Simulation summary

DFT-PBEsol run on Ca4SeS5 (Cm) finished: formation enthalpy = -1.60 eV per atom
GAM run on Ni3Sn4 (C2/m), +1.2% shear strain between [010] and [100] finished: density of electronic states g(E) within roughly 0.2 eV on either side of the Fermi level = 0.433 states/eV per atom, elastic strain energy = 0.325 meV per atom, shear stress τ = 0.473 GPa
DFT-r2SCAN run on tetragonal IrAlCu2 (P4mm) finished: formation enthalpy = -0.34 eV per atom
DFT-r2SCAN run on cubic ScHfRh2 (Fm-3m) finished: V/N = 16.9 Å³ per atom
vdW-DF2 run on trigonal SnSc4S7 (P-3m1) finished: V/N = 23.7 Å³ per atom
MACE-MPA-0+D3(BJ) (machine-learned potential) run on rhombohedral As2SSe2 (R-3m) finished: VRH shear modulus G = 16.23 GPa, Young's modulus E in the Hill approximation = 42.72 GPa, single-crystal elastic constant C11 = 90.06 GPa, single-crystal elastic constant C12 = 27.74 GPa, single-crystal elastic constant C13 = 21.71 GPa, single-crystal elastic constant C33 = 46.30 GPa
DFT-HSE06 run on orthorhombic Sr4NiPtCu2P4 (Imm2), +2% biaxial strain in the (001) plane, other dimensions held (remark: doubtful) finished: density of electronic states g(E) within roughly 0.4 eV on either side of the Fermi level = 0.198 states/eV per atom
DFT-r2SCAN run on La3As2Bi (P-3m1), on the lattice of Y3As2Bi finished: density of electronic states g(E) within roughly 0.2 eV on either side of the Fermi level = 0.166 states/eV per atom
DFT-HSE06 run on rhombohedral Ta2WB6 (R-3m) finished: density of electronic states g(E) within roughly 0.2 eV on either side of the Fermi level = 0.307 states/eV per atom, VRH shear modulus G = 201.6 GPa, Young's modulus E in the Hill approximation = 499.0 GPa, single-crystal elastic constant C11 = 655.3 GPa, single-crystal elastic constant C12 = 153.5 GPa, single-crystal elastic constant C13 = 210.4 GPa
DFT-r2SCAN run on Si2N2O (Cmc21) (remark: without LO-TO splitting) finished: maximum zone-center phonon frequency (no LO-TO splitting) = 1087 cm^-1
DFT-HSE06 run on tetragonal CaLuZn (I4mm) finished: single-crystal elastic constant C13 = 23.00 GPa, single-crystal elastic constant C33 = 66.51 GPa, single-crystal elastic constant C44 = 32.17 GPa, Hill-averaged Poisson ratio = 0.190, speed of sound (longitudinal, polycrystalline) = 3.710 km/s, v_t (polycrystal) = 2.295 km/s
DFT-HSE06 run on hexagonal LaYPd4Al2 (P-6m2) finished: density of electronic states g(E) within roughly 0.2 eV on either side of the Fermi level = 0.426 states/eV per atom